Calculated properties

[transition-state theory on optB88-vdW//r2SCAN+rVV10 (no better than guessing on published processes)] Co(0001), with a full layer of H in fcc hollows versus methylated amorphous SiO2 (a model of SiOCH), with 2.8 Si-CH3 and 1.4 OH per nm², initial uptake of bis(ethylcyclopentadienyl)ruthenium with no inhibitor, precursor supplied at 10 Pa (remark: r2SCAN+rVV10 missed its lab check on sticking probabilities; first steps on ideal surfaces, not a film's selectivity; one patch of a glass that a learned potential made; the slab may have a lower form; this approach missed its lab check on selectivity; uptake on H-covered Co may be too high; uptake on SiOCH may be too high): decimal logarithm of the uptake-rate ratio H-covered Co : SiOCH at 250 °C = 1.1, decimal logarithm of the uptake-rate ratio H-covered Co : SiOCH at 350 °C = 0.2
[r2SCAN+rVV10] W(110) + (2×1)-O(3-fold hollow) at θ = 1/2, reaction C4H9S* → C4H8 + S* + H* at a full inhibitor layer of butanethiol (bound by BuSH → C4H9S* + ½ H2; 5.3 per nm²), A = 1.70 nm² per cell (remark: this method missed its lab check on layers' densities and losses; a higher saddle may lie on the way): barrier height = 1.83 eV
[optB88-vdW//r2SCAN+rVV10] a-HfO2 (F coverage: 6.7 nm⁻²), MoCl5 adsorbed, A = 1.19 nm² per cell (remark: not checked against measurements; one patch of a glass that a learned potential made; the slab has a lower form): E_ads of the molecule (negative = bound) = -1.62 eV
[transition-state theory on r2SCAN+rVV10 (no better than guessing on published processes)] bare Mo(110) versus α-cristobalite SiO2(101) with 4.9 single silanols per nm², initial uptake of MoCl5 with no inhibitor, precursor supplied at 10 Pa (remark: this method missed its lab check on sticking probabilities; first steps on ideal surfaces, not a film's selectivity; this approach missed its lab check on selectivity; uptake on Mo(110) may be too high; uptake on hydroxylated cristobalite may be too low): decadic logarithm of the precursor uptake rate on Mo(110) divided by that on OH-terminated cristobalite SiO2 at 250 °C = 1.9, decadic logarithm of the precursor uptake rate on Mo(110) divided by that on OH-terminated cristobalite SiO2 at 400 °C = 2.8, decadic logarithm of the precursor uptake rate on Mo(110) divided by that on OH-terminated cristobalite SiO2 at 550 °C = 3.3
[transition-state theory on r2SCAN+rVV10] β-Si3N4(0001) with 6.0 OH and 6.0 NH per nm², carrying the product of Mo(cht)(CO)3 → Mo(cht)(CO)2* + CO, H2 adsorbed, 1.50 nm² cell, gas at 10 Pa (remark: not checked against measurements; the precursor's own reaction is doubtful; the slab has a lower form): log10 θ_mol,eq (fractional, non-reactive) at 250 °C = -7.7
[transition-state theory on HSE06-D3(BJ)//r2SCAN+rVV10] methylated amorphous SiO2 (a model of SiOCH), with 2.8 Si-CH3 and 1.4 OH per nm², carrying the product of O-H* + CoCp2 → O-Co(C5H5)* + CpH, reaction Co(C5H5)* + H2 → CoH(C5H5)* + H* (with that H on an atom that held the fragment), lateral cell area 1.45 nm², under 10 Pa of gas (remark: not checked against measurements; a spin crossing wasn't calculated; one patch of a glass that a learned potential made; the precursor's own reaction is doubtful; the product can fall back, so it assumes a further step that takes 1 s; the slab may have a lower form; with estimated vibrations): log10(net TOF / s⁻¹) at 150 °C, without competing reactions = -20.1, log10(net TOF / s⁻¹) at 250 °C, without competing reactions = -18.5, log10(net TOF / s⁻¹) at 350 °C, without competing reactions = -17.5, log10(net TOF / s⁻¹) at 450 °C, without competing reactions = -16.7
[r2SCAN+rVV10] bare ruthenium(0001), reaction RuO4 → RuO4* (between the inhibitors) at a full inhibitor layer of 1-hexyne (bound by BuCCH → C6H9* + ½ H2; 6.3 per nm²), less one molecule per cell,, A = 1.57 nm² per cell (remark: not checked against measurements; the adsorbed precursor is ionized, so this holds only at about one per cell; the top may be a constrained point on the way into the layer): surface reaction barrier starting from the adsorbed state = 0.18 eV
[transition-state theory on r2SCAN+rVV10] pristine TiN(100), reaction Mn(EtCp)2 → C14H17Mn* + H* (by C-H scission, on the surface's metal atoms; Mn(EtCp)2 = bis(ethylcyclopentadienyl)manganese), lateral cell area 1.16 nm², under 10 Pa of gas (remark: this method missed its lab check on sticking probabilities; assumes that the H is carried off; crowded by its periodic images; the adsorbed molecule has a nearly broken bond; the gas's spin state is unsure; the product is barely a minimum; with estimated vibrations): log10(net TOF / s⁻¹) at 150 °C, without competing reactions = 4.2, log10(net TOF / s⁻¹) at 250 °C, without competing reactions = 4.2, log10(net TOF / s⁻¹) at 350 °C, without competing reactions = 4.1, log10(net TOF / s⁻¹) at 450 °C, without competing reactions = 4.0